Computed values

## bare (111) face of copper, reaction Hf(OtBu)4 → C16H35HfO4* + H* (by C-H scission; Hf(OtBu)4 = tetrakis(tert-butoxo)hafnium) at a full inhibitor layer of butanethiol (bound by BuSH → C4H9S* + ½ H2; 6.1 per nm²), less one molecule per cell,, simulation cell cross-section 1.48 nm²
r2SCAN+rVV10 results
remark: a surface atom is drawn up, over an unknown barrier; an unconfirmed saddle
q_B(reacting Cu, TS) from Bader charge analysis: 0.46 e
q_B(reacting C, TS) from Bader charge analysis: -0.17 e
q_B(reacting H, TS) from Bader charge analysis: -0.05 e